Computed values

Cr2B (space group I4/mcm); DFT (PBEsol); formation energy: -0.4 eV/atom
NbZrTaSe6 (space group P3m1); DFT (PBE); density of states within about 0.2 eV of the Fermi level: 0.398 states/eV per atom
trigonal CoIr2 (space group P-3m1); revPBE; density of states within about 0.2 eV of the Fermi level: 1.054 states/eV per atom; mean Fermi velocity: 4.660 10⁵ m/s; spin polarisation near the Fermi level: -16.32 %; largest spin moment on one atom: 1.503 μB
α-Mg, uniaxial strain ∥ [11-20]: +2.25%; LAK; density of states within about 0.2 eV of the Fermi level: 0.350 states/eV per atom; uniaxial stress, positive in tension: 0.192 GPa